Calculated properties

| Compound | Case | Functional | Remark | ETS(inhibited) − ETS(uninhibited), each at its best site [eV] |
|---|---|---|---|---|
| amorphous Al2O3 surface bearing 7.2 OH groups per nm² | reaction MoF6 → MoF5* + F* at a full inhibitor layer of butylphosphonic acid (bound by BuPO3H2 + OH* → PC4H10O3* + H2O; 5.4 per nm²), 1.11 nm² of surface per supercell | optB88-vdW//r2SCAN+rVV10 | not checked against measurements; from a constrained structure, not a true saddle; one patch of a glass that a learned potential made; the reference layer relaxed to a lower form; the slab has a lower form | 6.17 |